{"compound": "4H-SiC", "space_group": "P63mc", "system": "Sc on Si's site next to vanadium (V, which isn't a vacancy) on Si's site, 4H polytype, charge -1, spin 1/2, on the quasi-cubic site of Si and the quasi-cubic site of Si, about C1 symmetry, nucleus: Si with 4 C at 1.83 to 1.90 Å, 3.15 Å from the atom with the most spin", "method": "PBEsol on HSE06 geometries", "remark": "the isotropic part lacks core polarization", "isotropic ²⁹Si hyperfine coupling a [MHz]": -40.9, "axial ²⁹Si hyperfine coupling b (A∥ = a + 2b) [MHz]": -1.47}